DFT results

crystal	symmetry	system	method	remark	result
FeAl	No. 221	under uniaxial tension along [100], all other stress components relaxed	RPBE	-	true tensile stress (at 1% tensile strain) 1.65 GPa; true tensile stress (at 2.5% tensile strain) 3.93 GPa; true tensile stress (at 5% tensile strain) 7.29 GPa
Mo	No. 229	ordered alloy with chromium at a site fraction x = 1/16 on the molybdenum sublattice, Mo15Cr cell in Pm-3m, no net charge, uniaxial-stress tension in [100], other stress components zero	DFT (PBEsol)	-	true tensile stress (at 1% tensile strain) 4.08 GPa; true tensile stress (at 2.5% tensile strain) 9.67 GPa; true tensile stress (at 5% tensile strain) 17.5 GPa; true tensile stress (at 7.5% tensile strain) 23.7 GPa; true tensile stress (at 10% tensile strain) 28.0 GPa; true tensile stress (at 11.8% tensile strain) 28.9 GPa
GaSb	No. 216	under uniaxial tension along [110], all other stress components relaxed	DFT (r2SCAN)	-	true tensile stress (at 15% tensile strain) 8.45 GPa; true tensile stress (at 17.5% tensile strain) 9.05 GPa; true tensile stress (at 20% tensile strain) 9.38 GPa; true tensile stress (at 20.6% tensile strain) 9.37 GPa; true tensile stress (at 21.2% tensile strain) 9.38 GPa; true tensile stress (at 22.5% tensile strain) 9.41 GPa
ZrO2	No. 137	tetragonal polymorph, stretched along [110] under uniaxial stress	DFT (r2SCAN)	past the first instability in r2SCAN	true tensile stress (at 35% tensile strain) 89.1 GPa; true tensile stress (at 37.5% tensile strain) 91.7 GPa; true tensile stress (at 40% tensile strain) 93.6 GPa; true tensile stress (at 42.5% tensile strain) 95.4 GPa; true tensile stress (at 45% tensile strain) 96.1 GPa; true tensile stress (at 47.5% tensile strain) 97.1 GPa
TiAl	No. 123	L1₀, uniaxial strain perpendicular to (110), in-plane lattice clamped	RPBE	past the first instability in r2SCAN	true tensile stress (at 30% tensile strain) 18.0 GPa; true tensile stress (at 33% tensile strain) 17.9 GPa; true tensile stress (at 36% tensile strain) 17.8 GPa; true tensile stress (at 39% tensile strain) 17.7 GPa; true tensile stress (at 42% tensile strain) 17.7 GPa
BAs	No. 216	[111] tensile test at a constant confining pressure of 4 GPa, other stresses relaxed, stress and strain measured from the hydrostatically compressed state	DFT (PBEsol)	-	true tensile stress (at 1% tensile strain) 3.47 GPa; true tensile stress (at 2.5% tensile strain) 8.44 GPa; true tensile stress (at 5% tensile strain) 16.0 GPa; true tensile stress (at 7.5% tensile strain) 22.3 GPa; true tensile stress (at 10% tensile strain) 27.5 GPa; true tensile stress (at 12.5% tensile strain) 31.3 GPa
SiO2	No. 92	α-cristobalite type, uniaxial-stress tension in the [001] direction, remaining stresses relaxed	DFT (PBEsol)	past the first instability in r2SCAN	true tensile stress (at 42.5% tensile strain) 47.7 GPa; true tensile stress (at 45% tensile strain) 51.3 GPa; true tensile stress (at 47.5% tensile strain) 54.6 GPa; true tensile stress (at 50% tensile strain) 52.7 GPa; true tensile stress (at 51.2% tensile strain) 51.7 GPa; true tensile stress (at 52.5% tensile strain) 50.1 GPa
NiAl	No. 221	tensile axis [100], superimposed isotropic tension held at 2 GPa, remaining stresses relaxed, with the hydrostatically expanded crystal as the stress and strain reference	DFT (PBEsol)	past the first instability in r2SCAN	true tensile stress (at 55% tensile strain) 40.0 GPa; true tensile stress (at 57.5% tensile strain) 40.2 GPa; true tensile stress (at 60% tensile strain) 40.2 GPa; true tensile stress (at 62.5% tensile strain) 39.9 GPa; true tensile stress (at 65% tensile strain) 39.3 GPa
InP	F-43m	ordered alloy with Mn on 1 of 8 In sites, neutral In7MnP8 cell of symmetry F-43m, in tension along [111], other stresses relaxed	DFT (PBEsol)	-	true tensile stress (at 1% tensile strain) 0.90 GPa; true tensile stress (at 2.5% tensile strain) 2.29 GPa; true tensile stress (at 5% tensile strain) 4.54 GPa; true tensile stress (at 7.5% tensile strain) 6.76 GPa; true tensile stress (at 10% tensile strain) 8.90 GPa; true tensile stress (at 12.5% tensile strain) 10.8 GPa
CdSe	No. 186	hexagonal wurtzite, tensile loading parallel to [10-10], cell otherwise free to deform	DFT (PBEsol)	-	true tensile stress (at 1% tensile strain) 0.43 GPa; true tensile stress (at 2.5% tensile strain) 1.10 GPa; true tensile stress (at 5% tensile strain) 2.26 GPa; true tensile stress (at 7.5% tensile strain) 3.44 GPa; true tensile stress (at 10% tensile strain) 4.60 GPa; true tensile stress (at 12.5% tensile strain) 5.66 GPa
NbAl3	No. 139	D0₂₂ structure, uniaxial strain (not stress) normal to (110), lateral lattice constrained	DFT (PBEsol)	-	true tensile stress (at 1.2% tensile strain) 3.68 GPa; true tensile stress (at 3% tensile strain) 8.48 GPa; true tensile stress (at 6% tensile strain) 14.9 GPa; true tensile stress (at 9% tensile strain) 19.5 GPa; true tensile stress (at 12% tensile strain) 22.9 GPa; true tensile stress (at 15% tensile strain) 25.2 GPa
PtAl2	No. 225	C1 structure, uniaxially strained normal to (100) with the lateral cell frozen	DFT (r2SCAN)	-	true tensile stress (at 18% tensile strain) 22.2 GPa; true tensile stress (at 21% tensile strain) 24.5 GPa; true tensile stress (at 24% tensile strain) 26.3 GPa
Ni3Sn4	C2/m	Ni3Sn4-type structure, axes b < c < a, β = 105°, in tension along [001], other stresses relaxed	DFT (PBEsol)	-	true tensile stress (at 11.2% tensile strain) 7.27 GPa; true tensile stress (at 12.5% tensile strain) 6.44 GPa
ZrB2	No. 191	AlB2-type, uniaxial tension along [0001], other stress components relaxed	DFT (r2SCAN)	-	true tensile stress (at 30% tensile strain) 55.1 GPa; true tensile stress (at 32.5% tensile strain) 55.1 GPa; true tensile stress (at 35% tensile strain) 54.5 GPa; true tensile stress (at 37.5% tensile strain) 53.7 GPa
WC	P-6m2	WC-type structure, in uniaxial strain normal to (10-10), lateral lattice held	RPBE	-	true tensile stress (at 1.2% tensile strain) 7.87 GPa; true tensile stress (at 3% tensile strain) 18.8 GPa; true tensile stress (at 6% tensile strain) 34.2 GPa; true tensile stress (at 9% tensile strain) 46.6 GPa; true tensile stress (at 12% tensile strain) 56.3 GPa; true tensile stress (at 15% tensile strain) 63.1 GPa
CoSi2	No. 225	cubic fluorite phase, [211] tensile loading, zero lateral and shear stresses	DFT (PBEsol)	past the first instability in r2SCAN	true tensile stress (at 25% tensile strain) 30.3 GPa; true tensile stress (at 26.2% tensile strain) 30.1 GPa; true tensile stress (at 27.5% tensile strain) 27.4 GPa
Co	No. 194	uniaxial strain ⊥ (11-20), zero transverse strain	RPBE	-	true tensile stress (at 1.2% tensile strain) 3.71 GPa; true tensile stress (at 3% tensile strain) 8.37 GPa; true tensile stress (at 6% tensile strain) 14.2 GPa; true tensile stress (at 9% tensile strain) 17.4 GPa
W	Pm-3n	A15 structure, in tension along [111], other stresses relaxed	RPBE	-	true tensile stress (at 1% tensile strain) 2.58 GPa; true tensile stress (at 2.5% tensile strain) 6.29 GPa; true tensile stress (at 5% tensile strain) 12.0 GPa; true tensile stress (at 7.5% tensile strain) 17.0 GPa; true tensile stress (at 10% tensile strain) 21.2 GPa; true tensile stress (at 12.5% tensile strain) 24.8 GPa
KTaO3	No. 221	cubic perovskite, uniaxial tension along [110], lateral stresses relaxed	DFT (PBEsol)	past the first instability in r2SCAN	true tensile stress (at 45% tensile strain) 57.6 GPa
NiSi2	No. 225	cubic fluorite phase, [100] tensile loading, zero lateral and shear stresses	DFT (r2SCAN)	-	true tensile stress (at 30% tensile strain) 23.3 GPa; true tensile stress (at 32.5% tensile strain) 24.3 GPa; true tensile stress (at 35% tensile strain) 25.5 GPa; true tensile stress (at 37.5% tensile strain) 26.6 GPa
NaCl	No. 225	under uniaxial tension along [110], all other stress components relaxed	DFT (r2SCAN)	-	true tensile stress (at 1% tensile strain) 0.38 GPa; true tensile stress (at 2.5% tensile strain) 0.93 GPa; true tensile stress (at 5% tensile strain) 1.76 GPa; true tensile stress (at 7.5% tensile strain) 2.56 GPa; true tensile stress (at 10% tensile strain) 3.24 GPa; true tensile stress (at 12.5% tensile strain) 3.83 GPa
Ti2N	P42/mnm	anti-rutile-type structure, in tension along [100], other stresses relaxed	DFT (PBEsol)	-	true tensile stress (at 30% tensile strain) 30.5 GPa; true tensile stress (at 32.5% tensile strain) 30.5 GPa; true tensile stress (at 35% tensile strain) 30.3 GPa; true tensile stress (at 37.5% tensile strain) 30.0 GPa
LiF	No. 225	under uniaxial tension along [111], all other stress components relaxed	DFT (PBEsol)	-	true tensile stress (at 15% tensile strain) 19.5 GPa